Calculated properties

amorphous InGaZnO4 (a-InGaZnO4), O atom (bonded to 1 In, 1 Ga and 1 Zn; 2.91 Å from the defect) at an O vacancy holding two H (charge 0; as two H on metals; the missing O was bonded to 1 Ga and 2 Zn; nearest metals Zn at 1.5 Å, Zn at 2.7 Å, Zn at 2.8 Å, Zn at 3.5 Å and Ga at 3.5 Å)
functional: r2SCAN meta-GGA
remark: not checked against measurements; a learned potential made the glass; the structure isn't a minimum in HSE06; includes a lasting rearrangement of the glass; with the core hole its sign may differ
ΔEB(O 1s, initial state) with respect to the pristine-film O average: 0.02 eV
initial-state O 1s core-level binding energy shift relative to the same atom in the defect-free structure: -0.25 eV

methylated a-SiO2 slab modeling SiOCH, bearing 2.8 Si-CH3 groups and 1.4 OH groups per nm², reaction C2H3O2* + H2 → AcOH + H* at a full inhibitor layer of acetic acid (bound by AcOH + OH* → C2H3O2* + H2O; 0.7 per nm²), 1.45 nm² cell, gas at 10 Pa
functional: transition-state theory on rev-vdW-DF2//r2SCAN+rVV10
remark: r2SCAN+rVV10 missed its lab check on layers' densities and losses; one patch of a glass that a learned potential made; the slab may have a lower form
activation energy for reaction out of the adsorbed state from the Arrhenius equation at 250 °C: 1.44 eV
log10 of the rate constant from the adsorbed state in s⁻¹ at 250 °C: -4.3
log10(k_−1/s⁻¹) for the reverse step at 250 °C: 4.8
log10 of the probability of reaction per gas-surface collision at 250 °C: -16.9